{"formula": "a-InGaZnO4 (low density, 5.53 g/cc)", "case": "H atom (neighbours In at 1.69 Å (which has 4 O); nearest O at 2.55 and 2.58 Å) at an O vacancy holding two H (charge 0; as two H on metals; the missing O was bonded to 2 In and 2 Zn; nearest metals In at 2.0 Å, Zn at 2.2 Å, In at 2.3 Å, Zn at 2.5 Å and Zn at 3.5 Å)", "xc": "LAK on r2SCAN geometries", "remark": "such values missed their lab check, which had only other elements; a learned potential made the glass", "C_Q(²H) [MHz]": 0.069, "electric field gradient asymmetry parameter": 0.03}